* potassium chloride (110)/InGaSb2 (100) [zincblende (110)] heterojunction, lattice match 4: r²SCAN+rVV10 with HSE06 band edges VBM of KCl relative to InGaSb2 -4.34 eV, CBM of KCl relative to InGaSb2 2.14 eV
* P42/mnm TaO2(100) on F-43m ZnSe(110): r²SCAN+rVV10 with HSE06 band edges (remark: this method failed a lab check: a barrier's change between two metals on one substrate) Schottky barrier height for electrons 0.930 eV, Schottky barrier height for holes 1.41 eV
* rhodium (110) contact to tin dioxide (100): r²SCAN+rVV10 with HSE06 band edges (remark: this method failed a lab check: a barrier's change between two metals on one substrate) Schottky barrier height for electrons 0.309 eV, Schottky barrier height for holes 2.54 eV
* lead titanate/calcium stannate heterostructure (substrate: Sr0.5Pb0.5Hf0.5Ti0.5O3(001)): a dielectric-dependent hybrid + spin-orbit coupling VBM of PbTiO3 relative to CaSnO3 1.88 eV, computed energy gap of PbTiO3 2.34 eV, computed energy gap of CaSnO3 4.74 eV
* dinickel silicide (100) grown on boron arsenide (110): r²SCAN+rVV10 (remark: this method failed a lab check: work of separation) work per unit area to separate the interface into two free surfaces 2.24 J m-2
* barium fluoride (111)/lead iodide (0001) [4H polytype] heterojunction: r²SCAN+rVV10 with HSE06 band edges VBM of BaF2 relative to PbI2 -2.31 eV, CBM of BaF2 relative to PbI2 4.33 eV
* aluminum/SiGe (110) interface: r²SCAN with HSE06 band edges Schottky barrier height for electrons 0.813 eV, Schottky barrier height for holes 0.222 eV
* lithium chloride (100)/Zr3GeO8 (001) heterojunction: r²SCAN+rVV10 with HSE06 band edges VBM of LiCl relative to Zr3GeO8 0.119 eV, CBM of LiCl relative to Zr3GeO8 2.30 eV
* Zr3AlO in Pm-3m: DFT (r2SCAN) (remark: the crystal is unstable) −ΔE for reaction with Mg(s) 3.38 eV per Mg atom
* potassium tantalate (100) grown on silicon triboride (110), lattice match 2: r²SCAN+rVV10 work per unit area to separate the interface into two free surfaces 0.985 J m-2, minimum atom–atom distance between film and substrate 1.43 Å, interfacial dipole -2.88 eV
* rubidium fluoride (100) grown on RbNdS2 (10-11): r²SCAN+rVV10 work per unit area to separate the interface into two free surfaces 0.248 J m-2, minimum atom–atom distance between film and substrate 2.61 Å, interfacial dipole 0.123 eV
* Bi4Se3 (0001) grown on lithium orthoniobate (110): r²SCAN+rVV10 minimum atom–atom distance between film and substrate 2.89 Å, interfacial dipole 0.235 eV
* ErPt6Ga in P4/mmm, partner: Cu(001): r²SCAN+rVV10 adhesion energy per unit area on Cu(001) calculated with r2SCAN+rVV10 3.82 J m-2, ratio of work of adhesion to work of cohesion for the interface with Cu(001) (DFT, r2SCAN+rVV10) 0.93
* gallium arsenide (110) grown on Sm2O2Te (103): r²SCAN+rVV10 work per unit area to separate the interface into two free surfaces 0.664 J m-2, minimum atom–atom distance between film and substrate 1.96 Å, interfacial dipole 1.02 eV
* ordered Ga0.875Al0.125Sb in F-43m: r²SCAN+rVV10 shear modulus of elasticity 34 GPa, Young's modulus 86 GPa
* Ni2SiO4 in Fd-3m: hybrid DFT (HSE06) computed minimum direct band gap 5.26 eV
* V2Se9 (110) grown on tin(IV) fluoride (001): r²SCAN+rVV10 work per unit area to separate the interface into two free surfaces 0.435 J m-2, minimum atom–atom distance between film and substrate 1.78 Å, interfacial dipole -2.36 eV
* TeO3 in P6_322: r²SCAN+rVV10 incompressibility 168 GPa
* tungsten carbide (10-10) grown on LaRu2 (111): r²SCAN+rVV10 work per unit area to separate the interface into two free surfaces 3.58 J m-2, minimum atom–atom distance between film and substrate 2.06 Å, CPD 2.84 eV
* titanium nitride (100) grown on scandium monotelluride (10-11): r²SCAN+rVV10 work per unit area to separate the interface into two free surfaces 1.34 J m-2, minimum atom–atom distance between film and substrate 2.18 Å, CPD -0.856 eV
* P-3m1 MgCl2(0001) on P21/m V2O5(001): r²SCAN+rVV10 work per unit area to separate the interface into two free surfaces 0.155 J m-2, minimum atom–atom distance between film and substrate 3.18 Å, interfacial dipole 0.0271 eV
* Nb2N in P-3m1, spin polarization neglected: DFT (r2SCAN) ρ_calc 8.08 g/cm3, atomization energy per atom 6.80 eV atom⁻¹, total density of states (TDOS) at E_F 0.398 per eV per atom [measured: Nb2N (phase not stated): density = 8.31 g/cm³ (X-ray)]
* trinickel phosphide (110) contact to silver iodide (100): r²SCAN+rVV10 with HSE06 band edges (remark: this method failed a lab check: a barrier's change between two metals on one substrate) Schottky barrier height for electrons 1.26 eV, Schottky barrier height for holes 1.02 eV
* Al in the Cu matrix (T = 600 K): DFT (r2SCAN) free energy of grain boundary segregation -0.137 eV, ΔE_seg (deepest site) -0.232 eV, excess volume per solute atom 2.64 Å³